DFT results

[HSE06 (relaxed in HSE06)] an interstitial H2 molecule in amorphous In-Ga oxide (In:Ga = 2:1) (remark: a learned potential made the glass; not checked against measurements): standard deviation over sites beside voids of the lowest single-hop barrier (charge 0, from H2 to one H on metal and a hydroxyl) = 0.25 eV, standard deviation over sites beside voids of the lowest single-hop barrier (charge 0, H2 moves to another place) = 0.36 eV
[HSE06] interstitial H2 in amorphous In-Zn-O (In:Zn = 1:5) (remark: a learned potential made the glass; not checked against measurements): standard deviation over sites beside voids of the lowest single-hop barrier (charge 0, from H2 to one H on metal and a hydroxyl) = 0.22 eV, standard deviation over sites beside voids of the lowest single-hop barrier (charge 0, H2 moves to another place) = 0.15 eV
[HISS] interstitial H2 in amorphous In-Ga-O (In:Ga = 1:5) (remark: a learned potential made the glass; not checked against measurements): standard deviation over sites beside voids of the lowest single-hop barrier (charge 0, H2 moves to another place) = 0.39 eV, standard deviation over sites beside voids of the lowest single-hop barrier (charge 0, from H2 to one H on metal and a hydroxyl) = 0.23 eV
[DD-PBE0] single H2 molecule in an interstitial position in amorphous In2O3 (remark: a learned potential made the glass; not checked against measurements): standard deviation over sites beside voids of the lowest single-hop barrier (charge 0, H2 moves to another place) = 0.37 eV, standard deviation over sites beside voids of the lowest single-hop barrier (charge 0, from H2 to one H on metal and a hydroxyl) = 0.03 eV
[HSE06] intact H2 molecule in the interstitial space of amorphous In–Ga–Zn oxide (In/Ga/Zn = 1/2/1) (remark: a learned potential made the glass; not checked against measurements): standard deviation over sites beside voids of the lowest single-hop barrier (charge 0, from H2 to one H on metal and a hydroxyl) = 0.22 eV, standard deviation over sites beside voids of the lowest single-hop barrier (charge 0, H2 moves to another place) = 0.45 eV
[DD-PBE0] intact H2 molecule in the interstitial space of amorphous In–Ga–Zn oxide (In/Ga/Zn = 10/1/1) (remark: a learned potential made the glass; not checked against measurements): standard deviation over sites beside voids of the lowest single-hop barrier (charge 0, from H2 to one H on metal and a hydroxyl) = 0.18 eV, standard deviation over sites beside voids of the lowest single-hop barrier (charge 0, H2 moves to another place) = 0.23 eV
[DD-PBE0] intact H2 molecule in the interstitial space of amorphous In–Ga–Zn oxide (In/Ga/Zn = 3/1/2) (remark: a learned potential made the glass; not checked against measurements): standard deviation over sites beside voids of the lowest single-hop barrier (charge 0, from H2 to one H on metal and a hydroxyl) = 0.24 eV, standard deviation over sites beside voids of the lowest single-hop barrier (charge 0, H2 moves to another place) = 0.46 eV
[HSE06 (relaxed in HSE06)] interstitial H2 in amorphous In-Zn-O (In:Zn = 1:3) (remark: a learned potential made the glass; not checked against measurements): standard deviation over sites beside voids of the lowest single-hop barrier (charge 0, from H2 to one H on metal and a hydroxyl) = 0.15 eV, standard deviation over sites beside voids of the lowest single-hop barrier (charge 0, H2 moves to another place) = 0.55 eV
[HSE06] an interstitial H2 molecule in amorphous In-Ga oxide (In:Ga = 3:1) (remark: a learned potential made the glass; not checked against measurements): standard deviation over sites beside voids of the lowest single-hop barrier (charge 0, from H2 to one H on metal and a hydroxyl) = 0.14 eV, standard deviation over sites beside voids of the lowest single-hop barrier (charge 0, H2 moves to another place) = 0.65 eV
[HSE06] single H2 molecule in an interstitial position in amorphous Ga2O3 (remark: a learned potential made the glass; not checked against measurements): standard deviation over sites beside voids of the lowest single-hop barrier (charge 0, from H2 to one H on metal and a hydroxyl) = 0.34 eV, standard deviation over sites beside voids of the lowest single-hop barrier (charge 0, H2 moves to another place) = 0.22 eV
[DD-PBE0] interstitial H2 in amorphous Ga-Zn-O (Ga:Zn = 1:1) (remark: a learned potential made the glass; not checked against measurements): standard deviation over sites beside voids of the lowest single-hop barrier (charge 0, from H2 to one H on metal and a hydroxyl) = 0.37 eV, standard deviation over sites beside voids of the lowest single-hop barrier (charge 0, H2 moves to another place) = 0.44 eV
[DD-PBE0] interstitial H2 in amorphous Ga-Zn-O (Ga:Zn = 5:1) (remark: a learned potential made the glass; not checked against measurements): standard deviation over sites beside voids of the lowest single-hop barrier (charge 0, from H2 to one H on metal and a hydroxyl) = 0.21 eV, standard deviation over sites beside voids of the lowest single-hop barrier (charge 0, H2 moves to another place) = 0.47 eV
[HISS] an interstitial H2 molecule in amorphous In-Ga-Zn oxide (In:Ga:Zn = 2:1:3) (remark: a learned potential made the glass; not checked against measurements): standard deviation over sites beside voids of the lowest single-hop barrier (charge 0, from H2 to one H on metal and a hydroxyl) = 0.16 eV, standard deviation over sites beside voids of the lowest single-hop barrier (charge 0, H2 moves to another place) = 0.39 eV
[HSE06 (relaxed in HSE06)] intact H2 molecule in the interstitial space of amorphous In–Ga–Zn oxide (In/Ga/Zn = 2/2/1) (remark: a learned potential made the glass; not checked against measurements): standard deviation over sites beside voids of the lowest single-hop barrier (charge 0, H2 moves to another place) = 0.26 eV, standard deviation over sites beside voids of the lowest single-hop barrier (charge 0, from H2 to one H on metal and a hydroxyl) = 0.30 eV
[DD-PBE0] (H2)_i in a-InGaZnO4 (270 K/ps quench) (remark: a learned potential made the glass; not checked against measurements): standard deviation over sites beside voids of the lowest single-hop barrier (charge 0, H2 moves to another place) = 0.48 eV, standard deviation over sites beside voids of the lowest single-hop barrier (charge 0, from H2 to one H on metal and a hydroxyl) = 0.15 eV
[DD-PBE0] intact H2 molecule in the interstitial space of amorphous In–Ga–Zn oxide (In/Ga/Zn = 2/3/1) (remark: a learned potential made the glass; not checked against measurements): standard deviation over sites beside voids of the lowest single-hop barrier (charge 0, from H2 to one H on metal and a hydroxyl) = 0.26 eV, standard deviation over sites beside voids of the lowest single-hop barrier (charge 0, H2 moves to another place) = 0.46 eV